* NaLiTa2O6 in R3, #146, +1.5% uniaxial strain along [0001], other dimensions held: MACE-MPA-0 (machine-learned potential) strain energy 1.650 meV atom⁻¹, applied uniaxial stress (σ > 0 for tension) 2.982 GPa
* Li2O in Fm-3m, +3.6% biaxial strain in the (110) plane, other dimensions held: GGA-PBEsol strain energy 11.12 meV atom⁻¹, half-trace of the in-plane stress tensor (compression negative) 6.473 GPa
* Mg3CdO4 in Pm-3m, #221, +2% biaxial strain in the (110) plane, other dimensions held: PET-OMAD-S (machine-learned potential) strain energy 9.311 meV atom⁻¹, half-trace of the in-plane stress tensor (compression negative) 6.687 GPa
* HfSn2SSe5, two-dimensional structure, -1.5% biaxial strain in its plane: MACE-MPA-0 (machine-learned potential) strain energy 4.499 meV atom⁻¹, mean normal membrane stress (tension positive) -1.167 N/m
* SrMnTiSe4 in Imma, #74, -1.5% biaxial strain in the (001) plane: PET-OMat-S (machine-learned potential) strain energy 2.516 meV atom⁻¹, half-trace of the in-plane stress tensor (compression negative) -1.002 GPa
* MoSSe, sheet, +2% uniaxial strain in its plane, at right angles to a shortest lattice vector: GGA-PBEsol strain energy 4.133 meV atom⁻¹, uniaxial stress (tension positive) 2.322 N/m
* Ga2AlAs3 in I-4m2, #119, +3% biaxial strain in the (001) plane: PBEsol+D3(BJ) strain energy 13.17 meV atom⁻¹, half-trace of the in-plane stress tensor (compression negative) 3.053 GPa
* BaSrZr2O6 in P4/mmm, #123, -2.4% biaxial strain in the (110) plane: rigid-ion Morse (force field) strain energy 19.15 meV atom⁻¹, half-trace of the in-plane stress tensor (compression negative) -9.156 GPa
* Ba3Ti2SnO9 in Amm2, #38, +1.6% uniaxial strain along [001]: rigid-ion Morse (force field) (remark: doubtful) strain energy 2.425 meV atom⁻¹, applied uniaxial stress (σ > 0 for tension) 3.671 GPa
* Ga5As3Sb2 in R3m, +1.2% biaxial strain in the (11-20) plane: GGA-PBEsol strain energy 2.274 meV atom⁻¹, half-trace of the in-plane stress tensor (compression negative) 1.399 GPa
* InGaNAs in R3m, #160, -3% biaxial strain in the (0001) plane, other dimensions held: MACE-MPA-0 (machine-learned potential) strain energy 21.29 meV atom⁻¹, half-trace of the in-plane stress tensor (compression negative) -6.123 GPa
* SrB6 in Pm-3m, #221, -2.4% uniaxial strain along [110], other dimensions held: PET-OMAD-S (machine-learned potential) strain energy 5.608 meV atom⁻¹, applied uniaxial stress (σ > 0 for tension) -7.259 GPa